DFT results

gallium nitride (GaN), manganese–fluorine complex (Mn_Ga–F_i), charge +1, spin 1, about Cs symmetry, nucleus: Ga with 4 N at 1.92 to 1.97 Å, 3.22 Å from the atom with the most spin, mean of 2 alike / r2SCAN on HSE06 geometries (remark: may be spin-contaminated) / nuclear quadrupole coupling constant (NQCC) of gallium-69: 15.5 MHz / Voronoi atomic spin population ρ: 0.006 electrons